Computed values

According to r²SCAN, Rh on Y's site in rhombohedral YOF in R-3m (remark: the spin is unsure) has a unpaired electrons (charge -3) of 1, a unpaired electrons (charge -4) of 0.0, a local moment on the Rh atom (charge +3, in its PAW sphere) of 0.48 μB, a local moment on the Rh atom (charge +1, in its PAW sphere) of 0.64 μB, a local moment on the Rh atom (charge 0, in its PAW sphere) of 1.49 μB and a local moment on the Rh atom (charge -1, in its PAW sphere) of 0.83 μB.